First-principles data

## Co2YSi2 in I4/mmm, tetragonal
r2SCAN results
average volume per atom: 14 Å3/atom

## Ag4CuIn in Amm2, (010) surface, 5.9 Å film
r2SCAN results
avg. NN distance rNN: 2.660 Å
slab thickness d between the centres of the outermost atoms: 4.687 Å
smallest interatomic separation: 2.430 Å

## Zn2AuY3 in P-3m1, trigonal, (11-20) surface, 10.0 Å thick film
HSE06 results
calculated bandgap: 0.0 eV

## Au4Ti in C2/m, monoclinic, In substituting for Au (In_Au), 1/24 substitution
MN15-L results
remark: doubtful: the average over energy may be far from the value at the Fermi level itself, and can even change the other way
density of states within about 0.4 eV of the Fermi energy: 0.673 states/eV per atom

## ordered Mg0.5Zn0.5Se0.75Te0.25 in Cm, monoclinic, (010) surface, 10.4 Å thick film
r2SCAN results
conduction band minimum below the vacuum level: 3.3 eV

## PtNbSi in Pnma, orthorhombic, (010) surface, 7.6 Å thick film
HISS results
work function: 4.7 eV

## Ga2Zn2Au7 in Imm2, orthorhombic
r2SCAN results
calculated bandgap: 0.0 eV

## Ga3U in Pm-3m, cubic, Pb substituting for Ga (Pb_Ga), 1/24 substitution
rMS-RPBEl results
density of states within about 0.4 eV of the Fermi energy: 1.066 states/eV per atom
total spin moment ms of the cell: 0.000 Bohr magnetons
max. atomic spin moment ms: 2.155 Bohr magnetons

## Al6Cu3Ag in P3m1, trigonal, Pb substituting for Al (Pb_Al) (site 2 of 6), 1/18 substitution
TM results
density of states within about 0.4 eV of the Fermi energy: 0.307 states/eV per atom

## ordered Ga0.875Al0.125Te0.25Se0.75 in P3m1, trigonal, Cl substituting for Se (Cl_Se) (site 5 of 6), 1/18 substitution
DSH results
calculated largest spacing between adjacent energy levels near the Fermi level: 0.958 eV
max. atomic spin moment ms: 0.097 Bohr magnetons

## Pd2ZrSi2 in Cmc21, orthorhombic, (010) surface, 22.4 Å thick film
r²SCAN+D3(BJ)-ATM+SOC results
remark: doubtful: it includes the strain energy of another functional's geometry
specific surface energy: 2.2 J/m^2

## In2AgAu8 in Immm, orthorhombic, neutral Ag self-interstitial (Ag_i), 33-atom simulation cell, with respect to the elemental phases
PET-MAD-S 1.6 (machine-learned potential) results
E_f: 0.2 eV

## ordered Ba0.5Ca0.5Te2 in P4/nbm, tetragonal, Sr substituting for Ca (Sr_Ca), 1/8 substitution
r²SCAN+rVV10 results
ΔE_sub: -0.3 eV

## Sn3Ti2S10 in P-3m1, trigonal, neutral S-site vacancy (V_S) (site 2 of 5), 45 atoms/cell
r²SCAN+D3(BJ) results
average nearest-neighbor outward relaxation at the defect site: 0.006 Å
maximum host-atom displacement: 0.684 Å

## MoW5 in C2/m, monoclinic, (110) surface, 6.0 Å thick film
r2SCAN results
density of states within about 0.2 eV of the Fermi energy: 0.983 states/eV per atom

## ordered Hf0.25Zr0.125Ti0.625N in R3m, rhombohedral, W substituting for Ti (W_Ti) (site 5 of 5), with 20% tungsten
r2SCAN results
lattice constant a: 3.084 Å
unit-cell parameter c: 60.64 Å
average nearest-neighbor distance at the 6-coordinate dopant site: 2.182 Å
change in average atomic volume: 0.494 %

## Ga8Te4Se3S in P1, neutral Te vacancy (site 1 of 4), 32-atom cell
rVV10 results
calculated E_gap (HOMO-LUMO): 0.127 eV

## CsRhSe2 in R3m
PBEsol results
remark: without LO-TO splitting
maximum zone-center phonon frequency (no LO-TO splitting): 232 cm^-1

## GaNbZr in P4/nmm, tetragonal, neutral Ga-on-Zr antisite (Ga_Zr), 24 atoms/cell
PBEsol+DMFT results
maximum long-time d-shell magnetic moment in the paramagnetic phase: 0.115 Bohr magnetons
maximum short-time (τ = 0) d-shell moment: 1.735 Bohr magnetons

## Ni3ZnSi2 in P6/mmm, neutral Zn vacancy, 36-atom cell, from the pure elements
HSE06 results
remark: doubtful: it includes the strain energy of another functional's geometry
E_f: 1.9 eV

## MgLa2FeS6 in R-3
PBEsol+DMFT results
maximum long-time d-shell magnetic moment in the paramagnetic phase: 1.673 Bohr magnetons
maximum short-time (τ = 0) d-shell moment: 2.125 Bohr magnetons

## Al4Ni2Co3Ru3 in P2/m, monoclinic
PBEsol results
lattice constant a: 6.368 Å
b: 2.906 Å
unit-cell parameter c: 8.090 Å
mass density: 8.202 g/cm³
avg. NN distance rNN: 2.452 Å
conventional-cell β: 107.5 deg

## Ta4CoAl in P4/mcc
HSEsol results
density of states within about 0.4 eV of the Fermi energy: 0.598 states/eV per atom

## L12 Cu3Au, Mg substituting for Cu (Mg_Cu), with 4.17% magnesium
HSE06 results
remark: doubtful
density of states within about 0.4 eV of the Fermi energy: 0.242 states/eV per atom